compound  space group  case  method  remark  E_f [eV atom⁻¹]
ScInC3N6  R3c  -  MACE-MPA-0 (machine-learned potential)  -  -0.4
cubic Mn2Ta2O7  #227  spins ferromagnetic  DFT-PBE  -  -2.2
monoclinic MoW3Si8  #12  -  DFT-PBEsol  doubtful: it includes the strain energy of another functional's geometry  -0.5
Ge5As3  P4/mmm  P4/mmm order with 42% unlike pairs  DFT-PBE  -  0.2